1. Sc₆ZnAs₂ in P6̄2m, No. 189: r2SCAN meta-GGA real relative permittivity (n² − k²) at 633 nm -1.1, imaginary part of the dielectric function at 633 nm 16
2. K2Cr2HAsO10 in P32: r2SCAN meta-GGA 4s orbital population per As atom (occupied states) 0.5, occupied As 4s band center relative to the valence band maximum -8.96 eV, 4p orbital population per As atom (occupied states) 1.2, occupied As 4p band center relative to the valence band maximum -4.91 eV, 2p orbital population per O atom (occupied states) 4.7, occupied O 2p band center relative to the valence band maximum -2.03 eV
3. NiPd₅As in P4/mmm, No. 123: r2SCAN meta-GGA magnetic moment 0.00 μB/atom
4. SrMg4Au5 in P4/mmm: r2SCAN meta-GGA density of states at the Fermi level with spin-orbit coupling 0.36 per eV per atom